[HSE06] Cd6ZnSe3Te4 (space group P1): theoretical largest Eg near the Fermi energy = 1.370 eV, theoretical E_gap (HOMO-LUMO) = 1.370 eV
[r2SCAN+SOC] (11-20) Ta2NbWC2 surface (space group #156), thickness t = 6.2 Å: DOS near EF (about ±0.2 eV) = 0.682 states/eV per atom
[HISS] ZrTa2Pt2Se10 (space group #156): DOS near EF (about ±0.4 eV) = 0.225 states/eV per atom
[PBEsol] Hf2PtGe2 (space group C2/m): DOS near EF (about ±0.2 eV) = 0.412 states/eV per atom, shear modulus (VRH average) = 62.31 GPa, VRH Young's modulus = 166.0 GPa, VRH Poisson's ratio = 0.332, speed of sound (longitudinal, polycrystalline) = 4.316 km s⁻¹, polycrystalline shear wave velocity = 2.164 km s⁻¹